DFT results

[r2SCAN+rVV10] CdBr2 (space group I41/amd), no spin: ΔEf = -0.98 eV atom⁻¹ [lab value: CdBr2 (R-3m): formation enthalpy -316.2 kJ/mol, or -1.092 eV/atom (298 K)]
[the learned potential PET-MAD, at its own relaxed structure and not DFT's] Hf2SnSe6 (space group P-31m, #162): volume V after geometry optimisation with a machine-learned force field = 27.26 Å3/atom, MLFF-predicted E_form after MLFF relaxation = -1.134 eV atom⁻¹, energy relative to competing phases from a machine-learning potential at its own optimized geometries = 35 meV/atom
[r2SCAN meta-GGA] Sr3WTe5 (space group Pmmm) (remark: the magnetic order is undecided): maximum on-site magnetic moment = 1.73 μB, magnetisation μ0M = 0.00 T, spin polarization ratio at the Fermi energy (absolute value) = 0.00 %, energy change from FM to the most stable non-FM ordering = -3 meV per magnetic atom
[r2SCAN+rVV10] ZnGe2P2 (space group I4_1/amd, #141): ΔEf = -0.17 eV atom⁻¹
[r2SCAN+U+rVV10] CoMoF7 (space group Cmmm, #65): volume per atom = 11.9 Å3/atom
[r2SCAN meta-GGA] LiAg2VO4 (space group Cmce): density = 5.39 g cm⁻³, decomposition energy (negative if stable) = 2 meV/atom, cohesive energy per atom = 4.61 eV atom⁻¹
[r2SCAN meta-GGA] Cr3Fe3Ge2B (space group P-62m, #189): volume per atom = 11.9 Å3/atom
[r2SCAN+rVV10] HfP2Se7 (space group P1, #1): volume per atom = 26.5 Å3/atom
[r2SCAN meta-GGA] MnPd7Be8 (space group Pm-3m): density = 8.13 g cm⁻³, cohesive energy per atom = 4.40 eV atom⁻¹, total density of states (TDOS) at EF = 0.279 per eV per atom
[r2SCAN meta-GGA] Ag3ScGeO5 (space group P-1, #2): volume per atom = 13.9 Å3/atom
[r2SCAN+rVV10] α-SnO (space group P4/nmm) (remark: with spin-orbit coupling): decomposition energy (negative if stable) = 45 meV/atom
[r2SCAN meta-GGA] NaMgIrH6 (space group R-3m): total magnetic moment per atom = 0.00 μB per atom
[r2SCAN meta-GGA] Y7B3 (space group Pmmm, #47): total magnetic moment per atom = 0.00 μB per atom
[r2SCAN meta-GGA] Nb6Mn6ZnGaSi4 (space group C2/m, #12): total magnetic moment per atom = 0.00 μB per atom
[r2SCAN, quasi-harmonic to first order] cubic perovskite BaOsO3: αV/3 at 300 K (r2SCAN) = 8.2 ppm/°C, mean linear CTE (300–1000 K, r2SCAN) = 9.4 ppm/°C, r2SCAN-calculated mean Grüneisen constant at 300 K = 1.72, isochoric temperature derivative of pressure at 300 K from r2SCAN = 4.63 MPa/K
[HSE06 hybrid DFT] Pb3TiO6 (space group Cmc2_1, #36): calculated band gap Eg = 1.96 eV
[r2SCAN+rVV10] Fe2AlSb (space group P-3m1, #164): ΔEf = -0.08 eV atom⁻¹
[r2SCAN meta-GGA] Zr6Nb3C2N7 (space group R-3m, #166): total magnetic moment per atom = 0.00 μB per atom
[r2SCAN+rVV10] Cu2Te (space group Fm-3m): ΔEf = 0.11 eV atom⁻¹ [lab value: Cu2Te (hexagonal, P6/mmm): formation enthalpy -41.8 kJ/mol, or -0.144 eV/atom (298 K)]
[r2SCAN+U] manganese uranate (space group Imma, #74): maximum on-site magnetic moment = 4.12 μB, magnetisation μ0M = 0.75 T, energy change from FM to the most stable non-FM ordering = 5 meV per magnetic atom
[r2SCAN+rVV10] IrTaO5 (space group Pnma, #62): total magnetic moment per atom = 0.00 μB per atom
[HSE06 hybrid DFT] Na14LaTcSi4O20 (space group I-4, #82): calculated minimum direct band gap = 2.06 eV, calculated Eg (with SOC) = 2.06 eV
[r2SCAN meta-GGA] Cr2PoTe2 (space group C2/c): total magnetic moment per atom = 1.22 μB per atom
[r2SCAN+rVV10] KCu2As (space group I41/amd): elastic shear modulus = 12 GPa, Young's modulus (Y) = 32 GPa
[r2SCAN meta-GGA] Cu2AuSn (space group Pmmn, #59): elastic shear modulus = 29 GPa, Young's modulus (Y) = 79 GPa
[r2SCAN+rVV10] Re2BrCl7 (space group P2_1/c, #14): elastic shear modulus = 11 GPa, Young's modulus (Y) = 26 GPa
[r2SCAN meta-GGA] RbNaCoMnSe3 (space group P2_1/c, #14) (remark: the magnetic order is undecided): maximum on-site magnetic moment = 4.09 μB, magnetisation μ0M = 0.13 T, energy change from FM to the most stable non-FM ordering = -180 meV per magnetic atom
[r2SCAN+U] CaCu3SnTc3O12 (space group R-3): volume per atom = 10.7 Å3/atom
[r2SCAN meta-GGA] Zr2O (space group Pnnm), no spin: density = 6.92 g cm⁻³, cohesive energy per atom = 6.70 eV atom⁻¹, total density of states (TDOS) at EF = 0.387 per eV per atom
[the RPA on a second structure type (on r2SCAN's orbitals)] NaCdAs (space group P6_3mc, #186): RPA-calculated relative energy E_rel of the C1_b (half-Heusler) structure = 13 meV/atom
[r2SCAN+rVV10] PtAlCrSe4 (space group P3m1, #156): ΔEf = -0.68 eV atom⁻¹
[r2SCAN+rVV10] zinc gallium selenide (space group P2_1/m, #11): volume per atom = 23.3 Å3/atom